Co2HfSi2 (I4/mmm) was studied in PW91, where its density of states within about 0.4 eV of the Fermi level equals 0.542 states/eV per atom.